Calculations on the reaction O-H* + In(acac)3 → O-In(acac)2* + Hacac (first ligand exchange) on α-cristobalite SiO$_2$(101) surface with 4.9 single silanol groups/nm² (1.63 nm² cell) with RPBE//r²SCAN+rVV10 (remark: r2SCAN+rVV10 missed its lab check on barriers; a higher saddle may lie on the way) yield a barrier height ΔE‡ referenced to the adsorbed reactant state of 1.34 eV, a transition-state energy relative to the separated reactants of 1.35 eV, an E$_a$,rev (from adsorbed products) of 0.45 eV and an overall kinetic barrier (largest E$_{later}$ − E$_{earlier}$ over all pairs of states, counting desorption) of 1.35 eV.